Calculated properties

We ran r2SCAN-D4/SMD//B3LYP-D4 with no outer waters on the aqueous half-reaction [WO2F(OH)2(H2O)]⁻ + H⁺ + e⁻ ⇌ [WOF(OH)3]⁻ + H2O (remark: the same calculation in ωB97M-V/SMD missed its lab check; the method's mean absolute error on like measurements is 0.26 V) and found that its standard reduction potential vs. SHE is -0.76 V.
We ran r2SCAN-D4/SMD//B3LYP-D4 with no outer waters and a literature proton hydration energy on the cathodic half-reaction converting [Fe(CN)₂(H₂O)₄]⁺ to neutral [Fe(CN)₂(H₂O)₄] in aqueous media (ligand, in any protonation state: cyanide) (remark: the same calculation in ωB97M-V/SMD missed its lab check; the method's mean absolute error on like measurements is 0.26 V) and found that its standard reduction potential vs. SHE is 0.67 V.
We ran PBE0-D3(BJ)/SMD//B3LYP-D4 with 12 explicit outer waters on the aqueous half-reaction [VOF(OH)2] + H2O + e⁻ ⇌ [VOF(OH)2(H2O)]⁻ (remark: the method's mean absolute error on like measurements is 0.19 V; a species often fell apart among outer waters) and found that its standard reduction potential vs. SHE is 0.58 V.
We ran LC-ωPBE-D3(BJ)/SMD//B3LYP-D4 with no outer waters and a literature proton hydration energy on the aqueous half-reaction [Ru(NH3)6(H2O)]⁴⁺ + e⁻ ⇌ [Ru(NH3)6]³⁺ + H2O (remark: the same calculation in ωB97M-V/SMD missed its lab check; the method's mean absolute error on like measurements is 0.44 V) and found that its standard reduction potential vs. SHE is 2.77 V.
When the [Cu(H₂P₂O₇)(H₂O)₅]/[Cu(H₂P₂O₇)(H₂O)₂]⁻ + 3 H₂O couple in water (ligand, in any protonation state: pyrophosphate) is calculated with PBE0-D3(BJ)/SMD//B3LYP-D4 with 12 explicit outer waters (remark: the method's mean absolute error on like measurements is 0.19 V), the standard reduction potential vs. SHE is 0.27 V.
When the reduction of neutral [Cu(HO₂)(H₂O₂)(O₂)(H₂O)] to the monoanion [Cu(HO₂)₃(H₂O)]⁻ in water (ligand, in any protonation state: peroxide) is calculated with LC-ωPBE-D3(BJ)/SMD//B3LYP-D4 with no outer waters and a literature proton hydration energy (remark: the same calculation in ωB97M-V/SMD missed its lab check; the method's mean absolute error on like measurements is 0.44 V; a ligand is largely a radical, so the oxidation state is only formal), the standard reduction potential vs. SHE is 0.37 V.
When the cathodic half-reaction [WO₂F₃(H₂O)]⁻ + H⁺ + e⁻ → [WOF₃(OH)(H₂O)]⁻ in aqueous medium is calculated with ωB97M-V/C-PCM//B3LYP-D4 with no outer waters (remark: the same calculation in ωB97M-V/SMD missed its lab check), the standard reduction potential vs. SHE is -0.40 V.
We ran ωB97M-V/SMD//B3LYP-D4 with 12 explicit outer waters on the aqueous half-reaction [WOF2(OH)(H2O)2] + H⁺ + e⁻ ⇌ [WF2(OH)2(H2O)2] (remark: the method's mean absolute error on like measurements is 0.19 V) and found that its standard reduction potential vs. SHE is -0.77 V.
We ran r2SCAN-D4/SMD//B3LYP-D4 with no outer waters and a literature proton hydration energy on aqueous [GeF(OH)₃(H₂O)] + 2 e⁻ ⇌ [GeOF(OH)]²⁻ + 2 H₂O (remark: the same calculation in ωB97M-V/SMD missed its lab check; the method's mean absolute error on like measurements is 0.26 V) and found that its standard reduction potential vs. SHE is -1.21 V.
We ran PBE0-D3(BJ)/SMD//B3LYP-D4 with 12 explicit outer waters on the reduction [Cu(C₂H₄NO₂)(H₂O)₃]⁺ + e⁻ = [Cu(C₂H₄NO₂)(H₂O)] + 2 H₂O in aqueous solution (ligand, in any protonation state: acetohydroxamate) (remark: the method's mean absolute error on like measurements is 0.19 V) and found that its standard reduction potential vs. SHE is 0.15 V.
When the aqueous half-reaction [VO2F3]²⁻ + H⁺ + e⁻ ⇌ [VOF3(OH)]²⁻ is calculated with ωB97M-V/C-PCM//B3LYP-D4 with no outer waters (remark: the same calculation in ωB97M-V/SMD missed its lab check), the standard reduction potential vs. SHE is 0.92 V.
We ran PBE0-D3(BJ)/SMD//B3LYP-D4 with no outer waters and a literature proton hydration energy on the [Cu(C₈H₄O₄)(H₂O)₅]/[Cu(C₈H₄O₄)(H₂O)₂]⁻ + 3 H₂O couple in water (ligand, in any protonation state: phthalate) (remark: the same calculation in ωB97M-V/SMD missed its lab check; the method's mean absolute error on like measurements is 0.38 V) and found that its standard reduction potential vs. SHE is 0.16 V.
We ran r2SCAN-D4/SMD//B3LYP-D4 with no outer waters and a literature proton hydration energy on the electrode reaction [Cu(C₆H₁₅NO₃)(H₂O)]²⁺ + e⁻ → [Cu(C₆H₁₅NO₃)(H₂O)]⁺ (aq) (ligand, in any protonation state: triethanolamine) (remark: the same calculation in ωB97M-V/SMD missed its lab check; the method's mean absolute error on like measurements is 0.26 V; a structure keeps a stray imaginary mode) and found that its standard reduction potential vs. SHE is -0.07 V.
When the aqueous half-reaction [WOCl2(OH)(H2O)2] + H⁺ + e⁻ ⇌ [WCl2(OH)2(H2O)2] is calculated with r2SCAN-D4/SMD//B3LYP-D4 with no outer waters (remark: the same calculation in ωB97M-V/SMD missed its lab check; the method's mean absolute error on like measurements is 0.26 V), the standard reduction potential vs. SHE is -0.72 V.
We ran LC-ωPBE-D3(BJ)/SMD//B3LYP-D4 with no outer waters and a literature proton hydration energy on the aqueous half-reaction [TiF(OH)4]⁻ + e⁻ ⇌ [TiF(OH)4]²⁻ (remark: the same calculation in ωB97M-V/SMD missed its lab check; the method's mean absolute error on like measurements is 0.44 V) and found that its standard reduction potential vs. SHE is -1.47 V.
We ran r2SCAN-D4/SMD//B3LYP-D4 with no outer waters and a literature proton hydration energy on the [Cu(C₇H₄O₃)(H₂O)₄]/[Cu(C₇H₅O₃)(OH)]⁻ + 3 H₂O couple in water (ligand, in any protonation state: salicylate) (remark: the same calculation in ωB97M-V/SMD missed its lab check; the method's mean absolute error on like measurements is 0.26 V) and found that its standard reduction potential vs. SHE is -0.05 V.
We ran PBE0-D3(BJ)/SMD//B3LYP-D4 with 12 explicit outer waters on the aqueous half-reaction [TeOF3(OH)2]⁻ + 2 H⁺ + 2 e⁻ ⇌ [TeF3(OH)2]⁻ + H2O (remark: the method's mean absolute error on like measurements is 0.19 V) and found that its standard reduction potential vs. SHE is 1.16 V.
We ran ωB97M-V/C-PCM//B3LYP-D4 with no outer waters and a literature proton hydration energy on the aqueous half-reaction [CeF2(H2O)7]²⁺ + e⁻ ⇌ [CeF2(H2O)6]⁺ + H2O (remark: the same calculation in ωB97M-V/SMD missed its lab check) and found that its standard reduction potential vs. SHE is 2.11 V.
We ran ωB97M-V/C-PCM//B3LYP-D4 with no outer waters and a literature proton hydration energy on the aqueous half-reaction [VOF(OH)(H2O)3] + e⁻ ⇌ [VF(OH)3(H2O)]⁻ + H2O (remark: the same calculation in ωB97M-V/SMD missed its lab check) and found that its standard reduction potential vs. SHE is 0.13 V.
We ran r2SCAN-D4/SMD//B3LYP-D4 with no outer waters on the aqueous half-reaction [TiCl3(OH)(H2O)2] + H⁺ + e⁻ ⇌ [TiCl3(H2O)3] (remark: the same calculation in ωB97M-V/SMD missed its lab check; the method's mean absolute error on like measurements is 0.26 V) and found that its standard reduction potential vs. SHE is -0.28 V.
We ran PBE0-D3(BJ)/SMD//B3LYP-D4 with no outer waters and a literature proton hydration energy on the aqueous half-reaction [Ni(NH3)5(H2O)]³⁺ + e⁻ ⇌ [Ni(NH3)5(H2O)]²⁺ (remark: the same calculation in ωB97M-V/SMD missed its lab check; the method's mean absolute error on like measurements is 0.38 V) and found that its standard reduction potential vs. SHE is 1.66 V.
We ran PBE0-D3(BJ)/SMD//B3LYP-D4 with no outer waters on the aqueous half-reaction [TiOF(H2O)4]⁺ + H⁺ + e⁻ ⇌ [TiF(OH)(H2O)4]⁺ (remark: the same calculation in ωB97M-V/SMD missed its lab check; the method's mean absolute error on like measurements is 0.38 V) and found that its standard reduction potential vs. SHE is 0.02 V.
We ran DLPNO-CCSD(T)/CBS//B3LYP-D4 plus ωB97M-V/SMD solvation with no outer waters on the aqueous ([GeF(OH)₄]⁻ + 2 H⁺)/([GeF(OH)₂]⁻ + 2 H₂O) half-cell (n = 2) (remark: the same calculation in ωB97M-V/SMD missed its lab check; the method's mean absolute error on like measurements is 0.29 V) and found that its standard reduction potential vs. SHE is -0.08 V.
We ran r2SCAN-D4/SMD//B3LYP-D4 with 12 explicit outer waters on the 0/−1 couple of [WF₅(H₂O)] in water (remark: the method's mean absolute error on like measurements is 0.30 V; a species often fell apart among outer waters) and found that its standard reduction potential vs. SHE is -0.42 V.
When the aqueous half-reaction [Cu(C6H5N3)2(H2O)4]²⁺ + e⁻ ⇌ [Cu(C6H5N3)2(H2O)2]⁺ + 2 H2O (ligand, in any protonation state: benzotriazole) is calculated with PBE0-D3(BJ)/SMD//B3LYP-D4 with 12 explicit outer waters (remark: the method's mean absolute error on like measurements is 0.19 V), the standard reduction potential vs. SHE is 0.56 V.
We ran r2SCAN-D4/SMD//B3LYP-D4 with no outer waters on the aqueous redox couple [VOF₃(H₂O)]⁻/[VF₃(OH)(H₂O)₂]⁻, written as [VOF₃(H₂O)]⁻ + H₂O + H⁺ + e⁻ ⇌ [VF₃(OH)(H₂O)₂]⁻ (remark: the same calculation in ωB97M-V/SMD missed its lab check; the method's mean absolute error on like measurements is 0.26 V) and found that its standard reduction potential vs. SHE is -0.37 V.
When aqueous [MoO₂Cl₂(OH)(H₂O)]⁻ + e⁻ = [MoOCl₂(OH)₃]²⁻ is calculated with LC-ωPBE-D3(BJ)/SMD//B3LYP-D4 with no outer waters and a literature proton hydration energy (remark: the same calculation in ωB97M-V/SMD missed its lab check; the method's mean absolute error on like measurements is 0.44 V), the standard reduction potential vs. SHE is -0.28 V.
We ran r2SCAN-D4/SMD//B3LYP-D4 with 12 explicit outer waters on aqueous [WO₂Cl(OH)₂(H₂O)]⁻ + e⁻ = [WOCl(OH)₄]²⁻ (remark: the method's mean absolute error on like measurements is 0.30 V) and found that its standard reduction potential vs. SHE is -1.20 V.
We ran LC-ωPBE-D3(BJ)/SMD//B3LYP-D4 with no outer waters and a literature proton hydration energy on the aqueous half-reaction [VOF(H2O)4]⁺ + e⁻ ⇌ [VF(OH)2(H2O)3] (remark: the same calculation in ωB97M-V/SMD missed its lab check; the method's mean absolute error on like measurements is 0.44 V) and found that its standard reduction potential vs. SHE is 0.17 V.
When the aqueous half-reaction [TeO2F4]²⁻ + 2 H⁺ + 2 e⁻ ⇌ [TeOF4]²⁻ + H2O is calculated with ωB97M-V/SMD//B3LYP-D4 with 12 explicit outer waters plus a DLPNO-CCSD(T) correction found without them (remark: the method's mean absolute error on like measurements is 0.08 V), the standard reduction potential vs. SHE is 1.10 V.
When the aqueous ([Sn(C₂O₄)(OH)₃(H₂O)]⁻ + 2 H⁺)/([Sn(C₂O₄)(OH)(H₂O)]⁻ + 2 H₂O) half-cell (n = 2) (ligand, in any protonation state: oxalate) is calculated with PBE0-D3(BJ)/SMD//B3LYP-D4 with 12 explicit outer waters (remark: the method's mean absolute error on like measurements is 0.19 V), the standard reduction potential vs. SHE is 0.19 V.